| compound | case | method | remark | effective coordination number of strontium | mean bond length around Sr [Å] | effective coordination number of hafnium | mean bond length around Hf [Å] | effective coordination number of oxygen | mean bond length around O [Å] |
|---|---|---|---|---|---|---|---|---|---|
| tetragonal (P42/nmc) HfO2 with Sr on 6.25% of the cation sites and compensating vacancies on 3.12% of the O sites, with the dopants filling adjacent cation planes in turn, normal to the polar phase's b axis | stress-free, Hf30Sr2O62 cell | r2SCAN+rVV10 | the tetragonal cell is distorted, and is tetragonal only on average | 7.9 | 2.520 | 6.7 | 2.136 | 3.4 | 2.141 |